First-principles data

| Compound | System | Theory | Remark | Result |
|---|---|---|---|---|
| low-density non-crystalline InGaZnO4 (mass density 5.53 g/cm³) | Ga atom (bonded to 4 O at 1.80 to 1.88 Å), defect-free, melt-quenched sample 2 | LAK on r2SCAN geometries | such values missed their lab check; a learned potential made the glass | C_Q (e²qQ/h) of ⁷¹Ga -20.1 MHz |
| amorphous Ga2O3 | Ga atom (bonded to 5 O at 1.86 to 2.15 Å), defect-free, melt-quenched sample 4 | r2SCAN meta-GGA | such values missed their lab check; a learned potential made the glass | C_Q (e²qQ/h) of ⁷¹Ga -11.7 MHz; electric field gradient asymmetry parameter 0.75 |